formula; case; functional; remark; ΔE_ads for the molecularly adsorbed state (negative = stable) [eV]
clean Cu(111); "tetrakis(dimethylamido)hafnium adsorbed on a full inhibitor layer of 3-hexyne (bound by hexyne → C6H9* + ½ H2; 2.7 per nm²), less one molecule per cell,, 1.48 nm² supercell"; r2SCAN+rVV10; not checked against measurements; -0.93